When orthorhombic AuLaS2 [Pbcm] is calculated with r2SCAN meta-GGA, the shear modulus is 26.4 GPa, the Young's modulus E is 68.1 GPa, the Poisson's ratio (μ) is 0.29, the mass per unit volume is 7.20 g/cm3, the K is 49.7 GPa and the A^U is 0.56.
When stannite-type copper cobalt germanium sulfide is calculated with r2SCAN meta-GGA, the shear modulus is 37.7 GPa, the Young's modulus E is 98.2 GPa, the Poisson's ratio (μ) is 0.30, the mass per unit volume is 4.43 g/cm3, the K is 83.7 GPa and the A^U is 0.85. Measurements on it find a density of 4.3747 g/cm³ (tetragonal, from X-ray lattice parameters).
We ran r2SCAN+rVV10 on monoclinic Bi6CaY5 [C2/m] and found that its shear modulus is 29.6 GPa, its Young's modulus E is 75.5 GPa, its Poisson's ratio (μ) is 0.27, its mass per unit volume is 7.64 g/cm3, its K is 55.7 GPa and its A^U is 1.8.
When OsC4O4Cl2 [C2/c] is calculated with r2SCAN+rVV10, the shear modulus is 7.1 GPa, the Young's modulus E is 17.9 GPa, the Poisson's ratio (μ) is 0.25, the mass per unit volume is 3.28 g/cm3, the K is 11.8 GPa and the A^U is 0.85.
We ran r2SCAN meta-GGA on orthorhombic LaPd5Si2 [Immm] and found that its shear modulus is 53.1 GPa, its Young's modulus E is 142 GPa, its Poisson's ratio (μ) is 0.33, its mass per unit volume is 8.88 g/cm3, its K is 141 GPa and its A^U is 0.53.
We ran r2SCAN meta-GGA on hexagonal C2InSeZr4 [P-6m2] and found that its shear modulus is 99.4 GPa, its Young's modulus E is 241 GPa, its Poisson's ratio (μ) is 0.21, its mass per unit volume is 6.92 g/cm3, its K is 139 GPa and its A^U is 0.01.
We ran r2SCAN+rVV10 on KLiTe [P4/nmm] and found that its shear modulus is 13.2 GPa, its Young's modulus E is 33.0 GPa, its Poisson's ratio (μ) is 0.25, its mass per unit volume is 3.27 g/cm3, its K is 22.3 GPa and its A^U is 0.44.
When monoclinic Zr(C2O4)(OH)2 [C2/c] is calculated with r2SCAN meta-GGA, the shear modulus is 28.8 GPa, the Young's modulus E is 74.8 GPa, the Poisson's ratio (μ) is 0.30, the mass per unit volume is 3.16 g/cm3, the K is 48.0 GPa and the A^U is 3.8.
When hexagonal GeRhZn2 [P63/mmc] is calculated with r2SCAN meta-GGA, the shear modulus is 54.5 GPa, the Young's modulus E is 145 GPa, the Poisson's ratio (μ) is 0.33, the mass per unit volume is 8.39 g/cm3, the K is 135 GPa and the A^U is 0.80.
We ran r2SCAN meta-GGA on rhombohedral C2MgO6Sn [R-3] and found that its shear modulus is 37.7 GPa, its Young's modulus E is 99.6 GPa, its Poisson's ratio (μ) is 0.32, its mass per unit volume is 3.83 g/cm3, its K is 86.1 GPa and its A^U is 1.8.
When orthorhombic Ir3Mg2Nb [Cmmm] is calculated with r2SCAN meta-GGA, the shear modulus is 90.6 GPa, the Young's modulus E is 234 GPa, the Poisson's ratio (μ) is 0.29, the mass per unit volume is 13 g/cm3, the K is 187 GPa and the A^U is 0.59.
We ran r2SCAN meta-GGA on tetragonal InNi9Sb2 [P4/mmm] and found that its shear modulus is 84.9 GPa, its Young's modulus E is 221 GPa, its Poisson's ratio (μ) is 0.30, its mass per unit volume is 9.77 g/cm3, its K is 184 GPa and its A^U is 0.14.
We ran r2SCAN meta-GGA on tetragonal Cu2Dy2In [P4/mbm] and found that its shear modulus is 33.6 GPa, its Young's modulus E is 88.4 GPa, its Poisson's ratio (μ) is 0.31, its mass per unit volume is 9.08 g/cm3, its K is 79.7 GPa and its A^U is 0.33.
When monoclinic O4Pr2SiTe is calculated with r2SCAN meta-GGA, the shear modulus is 38.7 GPa, the Young's modulus E is 100 GPa, the Poisson's ratio (μ) is 0.30, the mass per unit volume is 5.86 g/cm3, the K is 78.6 GPa and the A^U is 0.48. Experimentally, O4Pr2SiTe (α, orthorhombic) has a density of 6.449 g/cm³ (single crystal, calculated from X-ray cell).
When tetragonal FeRh8 [I4/mmm] is calculated with r2SCAN meta-GGA, the shear modulus is 141 GPa, the Young's modulus E is 358 GPa, the Poisson's ratio (μ) is 0.27, the mass per unit volume is 11.9 g/cm3, the K is 263 GPa and the A^U is 0.40.
We ran r2SCAN meta-GGA on orthorhombic TeZr2 [Pnma] and found that its shear modulus is 52.9 GPa, its Young's modulus E is 137 GPa, its Poisson's ratio (μ) is 0.29, its mass per unit volume is 7.45 g/cm3, its K is 111 GPa and its A^U is 0.34.